First-principles data

elementary step *Al(N(CH₃)₂)(Me-amd) → *Al(Me-amd) + *N(CH₃)₂ over Al/Co-terminated CoAl(110), Me-amd: N,N'-dimethylacetamidinate by rev-vdW-DF2 → Al-N distance in the transition state (breaking bond) 2.41 Å, magnitude of the transition state's imaginary frequency (rigid slab) 155 cm-1, net Bader charge on the adsorbate in the transition state 0.27 e, zero-point correction to the forward barrier -0.05 eV
reaction AlH2(N(CH3)2)* → AlH2* + N(CH3)2* on Al-terminated γ-TiAl(110) by rev-vdW-DF2 → Al-N distance in the transition state (breaking bond) 3.20 Å, magnitude of the transition state's imaginary frequency (rigid slab) 99 cm-1, net Bader charge on the adsorbate in the transition state -1.42 e, zero-point correction to the forward barrier -0.05 eV
bond cleavage in adsorbed AlH₂(N(CH₃)₂) yielding the adsorbates AlH₂ and N(CH₃)₂ on aluminum-terminated RuAl(100) by rev-vdW-DF2 → Al-N distance in the transition state (breaking bond) 3.11 Å, magnitude of the transition state's imaginary frequency (rigid slab) 99 cm-1, net Bader charge on the adsorbate in the transition state -1.71 e, zero-point correction to the forward barrier -0.06 eV
reaction Al(Me-amd)* → Al* + Me-amd* on Al-terminated θ-CuAl2(001) precovered with 8.2 N per nm², 1.46 nm² cell, Me-amd: N,N'-dimethylacetamidinate by rev-vdW-DF2 (remark: the saddle has no imaginary mode on a rigid slab; the surface itself rearranges; the search may have missed a lower arrangement of the layer; may include a further rebuilding of the surface; the barrier may be too low, as DFT didn't follow the whole path; DFT didn't follow the whole path) → Al-N distance in the transition state (breaking bond) 2.89 Å, zero-point correction to the forward barrier 0.01 eV